Within HSEsol, triclinic SSeSn (P1) is found to have a theoretical E_g (direct) of 1.600 eV.
Within rSCAN, tetragonal CaCdS8Sn6 (P-42m) is found to have a theoretical E_g (direct) of 0.397 eV.
A sheet of SnAsSe3 was studied in HSE03, where its theoretical E_g (direct) equals 1.129 eV.
Experimentally, unstrained ZnS (2H, P63mc) has a band gap of 3.91 eV (2 K, gap at Gamma). wurtzite zinc sulfide ((10-10)-plane biaxial strain: +1.5%) was studied in HSE06@PBE, where its theoretical E_g (direct) equals 3.260 eV.
trigonal CdHgSTe (P3m1) ((0001)-plane biaxial strain: -1%) was studied in PBE0 (remark: doubtful: the run may have ended in a false, metastable or unconverged electronic or spin state), where its theoretical E_g (direct) equals 0.679 eV.
Within GW (G0W0@PBEsol), CuPt-ordered AlAs2Ga is found to have a theoretical E_g (direct) of 1.439 eV.
Within WC, rhombohedral Ge3N8Zr3 (R3) ((0001)-plane biaxial strain: +2.4%) is found to have a theoretical E_g (direct) of 1.053 eV.
Within GLLB-SC, orthorhombic AlAsGaSb (Pmm2) is found to have a theoretical E_g (direct) of 0.696 eV.
Within HSE06@PBE, monoclinic AlAs2Ga5P4 (Cm) ((100)-plane biaxial strain: -4.5%) is found to have a theoretical E_g (direct) of 2.010 eV.
rhombohedral AlBiO3 (lattice fixed to that of BiFeO3) was studied in DFT (PBEsol), where its theoretical E_g (direct) equals 3.000 eV.
cubic K4S4Sn (P-43m) ((001)-plane biaxial strain: +1.5%) was studied in RPBE, where its theoretical E_g (direct) equals 1.881 eV.
As measured, Zn0.6Mg0.4O (alloy, wurtzite, P63mc) has an optical gap of 4.35 eV (film, 298 K, approximate, excitonic absorption edge, barrier layers, optical transmittance). Within DFT (PBEsol), Mg2Zn3O5 (I-4m2) is found to have a theoretical E_g (direct) of 1.334 eV.